With PBE, we obtain for a 2D sheet of Sn3VS8 (remark: doubtful: a missing or small moment may come from starting with too little spin, or none) a DOS within ~0.2 eV of EF of 0.508 states/eV per atom.
Calculations on Re3Co3Pt2 in P-6m2 with PBE yield a DOS within ~0.2 eV of EF of 0.950 states/eV per atom, a spin polarization ratio near the Fermi energy of -20.49 % and a highest spin moment of any atom of 0.907 μB.
With PBE, we obtain for CoTe in P63/mmc a DOS within ~0.2 eV of EF of 0.926 states/eV per atom and a Fermi velocity averaged over the Fermi surface of 3.483 10⁵ m/s.
With SCAN, we obtain for ordered GaP0.2Sb0.8 in R3m (keeping the In5PSb4 lattice) (remark: doubtful) a DOS within ~0.2 eV of EF of 0.090 states/eV per atom.